formula	symmetry	system	method	result
BaO₂Rb₂	P3̄m1, #164	-	r²SCAN+rVV10	shear elastic modulus 13 GPa; modulus of elasticity 34 GPa
BeCo₃Ge₃Ni₂	P6₃/mmc, #194	-	DFT (r2SCAN)	enthalpy of formation -0.09 eV per atom
CuBe2GaSe4	I-42m	-	DFT (r2SCAN)	high-frequency dielectric constant ε_∞ (r2SCAN) 6.97
W2Re3O2N8H5	Cm	-	r²SCAN+rVV10	shear elastic modulus 56 GPa; modulus of elasticity 151 GPa
Ti5N6	Cmme	-	DFT (r2SCAN)	enthalpy of formation -1.75 eV per atom
Al₄B₃₂BaGe₂TiW₂₉	Cmmm, #65	-	DFT (r2SCAN)	surface energy of the most stable facet and termination 0.61 J/m²; electron work function for the energetically most favorable surface orientation and termination 1.44 eV
AlSi₂Y₂	P4/mbm, #127	-	DFT (r2SCAN)	crystallographic density D_x 4.28 g/cm³; energy relative to competing phases 9 meV/atom; energy of cohesion 5.00 eV per atom; Fermi-level density of states 0.28 per eV per atom
Pb2Co3VF12	R3	-	hybrid DFT (HSE06)	crystallographic density D_x 5.42 g/cm³; energy relative to competing phases 74 meV/atom
CaRuSb	P4/nmm, #129	elements: Ru and Sb	DFT (r2SCAN)	lowest Ru–Sb antisite pair formation energy 4.00 eV
AlNiSi(111) surface	F4̄3m, #216	-	RPBE	H adsorption energy (RPBE) -0.45 eV
B₂Hf₂O₇	Pnma, #62	-	DFT (r2SCAN)	shear elastic modulus 130 GPa; modulus of elasticity 324 GPa
CoN₂Re	P6̄, #174	-	DFT (r2SCAN)	shear elastic modulus 113 GPa; modulus of elasticity 295 GPa
BrPS₂Zn₄(102) surface	I4̄, #82	-	DFT (r2SCAN)	surface energy 0.52 J/m²
BaGeP₂	P4₁2₁2, #92	-	DFT (r2SCAN)	average volume per atom 26.1 Å^3/atom
BCdPd₃	Pm3̄m, #221	-	DFT (r2SCAN)	magnetic moment per atom 0.00 μB per atom
Ge₃Se₅(011̄3) surface	P3̄m1, #164	-	DFT (r2SCAN)	surface energy 0.13 J/m²